| Crystal | Symmetry | Functional | Calculated direct gap E_g,dir [eV] |
|---|---|---|---|
| Cs2TeI6 | Fm-3m | HSE06 | 2.185 |